compound, symmetry, system, functional, remark, calculated band gap [eV]
dipotassium trisulfide (K₂S₃), Cmc2₁, -, PBE, -, 1.21
aluminum orthoniobate (AlNbO₄), P2₁/c, -, revTPSS, -, 1.72
LaMnZn₂, P4/mmm, -1.5% biaxial strain in the (001) plane, PBE, -, 0.00
TaNiGe₂Si₂, F222, -, r²SCAN, -, 0.00
PdPt₂NiSi₄, Pm, +3% shear strain between [001] and [100], optB88-vdW, -, 0.00
B2 GdAg, -, -, PBEsol+U, -, 0.00
FeHI, P6₃/mmc, -, LDA, not the ground state, 0.00
Cs2SrPbCl6, P4/mmm, -, PBE, -, 2.80